Calculated properties

HSE06 run on Sc2ZrN3 (P-3m1) finished: calculated VBM–CBM gap = 0.00 eV
rMS-RPBEl run on Ta4ZrNbC2N4 (Cm) finished: calculated VBM–CBM gap = 0.00 eV